Calculated properties

Q: What does HSE06 give for a neutral Y-on-Ag antisite defect in AgYS$_2$ (P3m1, no. 156) (supercell of 36 atoms)?
A: The computed max. energy gap near E$_F$ is 2.869 eV and the computed energy gap between occupied and unoccupied states is 0.000 eV.

Task: estimate the HSE06 result for Ge on the Ga site (site 8 of 8) in Ga$_2$AsSb (P1, no. 1) (1 out of 16) (remark: doubtful).
Answer: energy of substitution 1.55 eV

Task: estimate the LDA result for a neutral Ga vacancy (site 1 of 6) in Ga$_6$N$_4$PAs (P3m1, no. 156) (supercell of 36 atoms) (remark: doubtful: the moment doesn't fit the electron count, so bands are partly filled on this k-mesh).
Answer: net spin magnetisation per cell 1.746 μB and highest spin moment of any atom 0.464 μB

Task: estimate the HSE06 result for a neutral H interstitial in CrAsSe (P213) (24-atom cell) (remark: doubtful: the result may have an error that comes from the set-up or the analysis).
Answer: highest spin moment of any atom 3.182 μB

Task: estimate the MS-B86bl result for InAuMg$_2$ (P4/mmm, no. 123).
Answer: DOS within ~0.4 eV of E$_F$ 0.337 states/eV per atom

Task: estimate the LDA result for a neutral Ge vacancy (site 3 of 3) in ScGe$_3$ (Cmcm, no. 63) (supercell of 32 atoms).
Answer: DOS within ~0.4 eV of E$_F$ 0.387 states/eV per atom

Task: estimate the r2SCAN result for a neutral Hf vacancy in In$_5$FeHf (Pmmm, no. 47) (supercell of 28 atoms).
Answer: DOS within ~0.4 eV of E$_F$ 0.393 states/eV per atom, net spin magnetisation per cell 0.000 μB and highest spin moment of any atom 2.574 μB

Task: estimate the HSEsol result for a neutral As vacancy (4-fold site) in KMg2Cd2As3 (R-3m) (32-atom cell) (remark: doubtful).
Answer: net spin magnetisation per cell 0.500 μB and highest spin moment of any atom 0.043 μB

Task: estimate the Stillinger-Weber (force field) result for HgCd$_3$SeS$_3$ (Amm2, no. 38).
Answer: average volume per atom 25.6 Å³ per atom

Task: estimate the r2SCAN+rVV10 result for AlNbC (P4/nmm, no. 129).
Answer: E$_f$ -0.31 eV per atom

Task: estimate the MS-B86bl result for CuFeZr$_3$ (C2/m, no. 12).
Answer: DOS within ~0.2 eV of E$_F$ 0.953 states/eV per atom

Q: What does r2SCAN give for K substituting for Sr in SrLa2SnO6 (R-3) (1 in 4)?
A: The cell parameter a is 6.138 Å, the c is 14.51 Å, the ⟨d⟩ from the doped site to its 6 NNs is 2.557 Å and the relative change in volume per atom is 0.936 %.